MoO2Cl2 adsorbed on bare C54-TiSi2(001) (1.57 nm² cell) was studied in optB88-vdW//r²SCAN+rVV10 (remark: not checked against measurements; the slab has a lower form), where its molecular adsorption energy (negative if bound) equals -5.22 eV. Within r²SCAN+rVV10, bis(cyclopentadienyl)dihydridomolybdenum adsorbed on amorphous Al2O3 surface bearing 7.2 OH groups per nm² (surface cell area 1.11 nm²) (remark: not checked against measurements; one patch of a glass that a learned potential made; the slab has a lower form) is found to have a molecular adsorption energy (negative if bound) of -1.13 eV. Bis(diethylamino)silane adsorbed on a full inhibitor layer of aniline (bound by aniline → C6H6N* + ½ H2; 2.6 per nm²), less one molecule per cell, on bare Mo(110) (1.54 nm² cell) was studied in rev-vdW-DF2//r²SCAN+rVV10 (remark: not checked against measurements), where its molecular adsorption energy (negative if bound) equals -2.57 eV. Tetrakis(dimethylamido)hafnium adsorbed on a full inhibitor layer of butyl(dimethylamino)dimethylsilane (bound by SiMe2(nBu)(NMe2) → SiC8H20N* + ½ H2; 2.0 per nm²), less one molecule per cell, on bare W(110) (1.48 nm² cell) was studied in r²SCAN+rVV10 (remark: not checked against measurements), where its molecular adsorption energy (negative if bound) equals -0.87 eV. Within RPBE//r²SCAN+rVV10, H2 adsorbed on O-covered TiN(111) (1 ML O in the sites the next N layer would occupy), 1/3 of the O carrying H (surface cell area 0.93 nm²) (remark: not checked against measurements) is found to have a molecular adsorption energy (negative if bound) of 0.00 eV. MoO2Cl2 adsorbed on a full inhibitor layer of acetic acid (bound by AcOH + NH2* → C2H3O2* + NH3; 4.3 per nm²), less one molecule per cell, on amorphous Si3N4 with 4.3×10¹⁴ cm⁻² NH2 and 4.3×10¹⁴ cm⁻² NH (surface cell area 1.16 nm²) was studied in r²SCAN+rVV10 (remark: not checked against measurements; one patch of a glass that a learned potential made; the slab has a lower form), where its molecular adsorption energy (negative if bound) equals -1.32 eV. Within r²SCAN+rVV10, aniline adsorbed on clean Cu(110) surface (surface cell area 1.08 nm²) is found to have a molecular adsorption energy (negative if bound) of -1.70 eV. Tetrakis(dimethylamido)hafnium adsorbed on a full inhibitor layer of ethanol (bound by EtOH + OH* → C2H5O* + H2O; 5.6 per nm²), less one molecule per cell, on Cu native-oxide surrogate, Cu2O(100) with 5.6 bridging OH per square nanometer (surface cell area 1.43 nm²) was studied in rev-vdW-DF2//r²SCAN+rVV10 (remark: not checked against measurements), where its molecular adsorption energy (negative if bound) equals -0.56 eV. Within r²SCAN+rVV10, (1,3-cyclohexadiene)(p-cymene)ruthenium adsorbed on amorphous TiO2 surface bearing 4.1 OH groups per nm² (surface cell area 1.46 nm²) (remark: not checked against measurements; one patch of a glass that a learned potential made) is found to have a molecular adsorption energy (negative if bound) of -1.29 eV. Within r²SCAN+rVV10, bis(ethylcyclopentadienyl)ruthenium adsorbed on a full inhibitor layer of methanesulfonic acid (bound by MeSO3H + OH* → CH3SO3* + H2O; 0.7 per nm²) on SiOCH, modeled as methylated amorphous SiO2 with 2.8 Si-CH3 and 1.4 OH per nm² (surface cell area 1.45 nm²) (remark: not checked against measurements; one patch of a glass that a learned potential made; the slab may have a lower form) is found to have a molecular adsorption energy (negative if bound) of -0.66 eV. Tricarbonyl(1,3-cyclohexadiene)ruthenium adsorbed on hydroxylated m-ZrO2(-111), bridging OH coverage 4.5 nm⁻² (surface cell area 1.33 nm²) was studied in r²SCAN+rVV10 (remark: not checked against measurements), where its molecular adsorption energy (negative if bound) equals -0.89 eV. Within r²SCAN+rVV10, acetylacetone (enol) adsorbed on H-passivated Si(100)-2×1 with each dimer atom bonded to one H (surface cell area 1.18 nm²) (remark: not checked against measurements) is found to have a molecular adsorption energy (negative if bound) of -0.38 eV.